Compound; Symmetry; Case; Theory; Remark; E_surf [J/m²]
Mo₃Nb (110) surface; Fm3̄m; 6.7 Å thick; HSE; doubtful: it includes the strain energy of another functional's geometry; 3.28
Cu₂La₃Sn₂ (100) surface; Immm; 4.4 Å thick; r²SCAN+D3(BJ)-ATM; doubtful: it includes the strain energy of another functional's geometry; 1.14
Al₂CaRh₂ (100) surface; P4/nmm; 4.3 Å thick; GGA-PBEsol; -; 1.36
HfCu4Zn4; I4/mmm; (110) surface, 11.9 Å film; DFT-LDA; doubtful: it includes the strain energy of another functional's geometry; 1.45
NiZn₃Zr₂ (101̄0) surface; P6₃/mmc; 4.4 Å thick; HISS; doubtful: it includes the strain energy of another functional's geometry; 1.67
Y5Ag; P4/mmm; (110) surface, 10.0 Å film; r²SCAN+rVV10; doubtful: it includes the strain energy of another functional's geometry; 1.08
Cd₄HgSe₂Te₃ (010) surface; R3m; 6.7 Å thick; HSE; -; 0.24
Mg2HgS3; Fdd2; (010) surface, 12.1 Å film; SCAN+rVV10; doubtful: it includes the strain energy of another functional's geometry; 0.55
HfZr2TiN4; P-6m2; (11-20) surface, 4.6 Å film; r²SCAN; -; 2.57
Mg₂N₃Ta (010) surface; C2/m; 4.6 Å thick; PET-MAD-S 1.6 (machine-learned potential); -; 3.70
monoclinic wolframite-type CuO₄W (001) surface; P2/c; 5.0 Å thick; AM05; "not the ground state; doubtful: it includes the strain energy of another functional's geometry"; 0.73
Au₂Cu (001) surface; I4/mmm; 16.5 Å thick; AM05; doubtful: it includes the strain energy of another functional's geometry; 1.12
AlB2-type B₂Mg (101̄1) surface; -; 10.6 Å thick; rMS-RPBEl; doubtful: it includes the strain energy of another functional's geometry; 1.78
Al₃Ni₂Pd (101) surface; P4/mmm; 8.3 Å thick; MACE-MPA-0 (machine-learned potential); -; 1.90
ordered GaAs₀.₆Sb₀.₄ (100) surface; I4̄m2; 4.1 Å thick; r²SCAN+rVV10+SOC; doubtful: it includes the strain energy of another functional's geometry; 0.62
Hf₅Se₄ (110) surface; I4/m; 7.3 Å thick; r²SCAN; -; 0.62
CoPt₄ (101̄1) surface; R3̄m; 7.1 Å thick; GGA-PBEsol; -; 2.23
trigonal Na3InCl6; P-31c; (0001) surface, 6.2 Å film; SevenNet-l3i5 (machine-learned potential); -; 0.15
HgS₂Sn (100) surface; P1̄; 7.5 Å thick; DFT-LDA; doubtful: this method may have relaxed the cell to another structure than the given one; 0.34
BaIr₂Sn₂ (010) surface; Fddd; 11.5 Å thick; MS0; doubtful: it includes the strain energy of another functional's geometry; 1.11
ScSnTe (101) surface; P4/nmm; 11.1 Å thick; HSE; doubtful: it includes the strain energy of another functional's geometry; 0.62
N₃ScTi₂ (010) surface; Immm; 8.6 Å thick; GGA-PBEsol; -; 1.38
AgAl₂CuSe₄ (100) surface; I4̄2m; 5.6 Å thick; r²SCAN+D3(BJ); doubtful: it includes the strain energy of another functional's geometry; 1.07
Ca₂MgSr₂ (110) surface; I4/mmm; 5.9 Å thick; HSE; doubtful: it includes the strain energy of another functional's geometry; 0.42
C₂Cr₂MoNb (110) surface; P4mm; 8.6 Å thick; r²SCAN; -; 1.85
N₄Sc₄Zr (101) surface; I4/m; 11.4 Å thick; HSE; doubtful: it includes the strain energy of another functional's geometry; 1.92
AuBa₂P (112̄0) surface; R3m; 9.1 Å thick; HSE; -; 0.41
Na4InBr5; I4/m; (110) surface, 13.5 Å film; HSE; -; 0.20
GeHf₄Ni (100) surface; I422; 9.7 Å thick; GGA-PBEsol; -; 2.33
As₂MnY₆ (101̄0) surface; P6̄2m; 6.7 Å thick; MACE-MPA-0 (machine-learned potential); -; 0.75
BiInSn (112̄0) surface; P3m1; 3.4 Å thick; TM; doubtful: it includes the strain energy of another functional's geometry; 0.56
Ti5Co4Cu; P4/mmm; (101) surface, 11.5 Å film; SevenNet-l3i5 (machine-learned potential); -; 1.72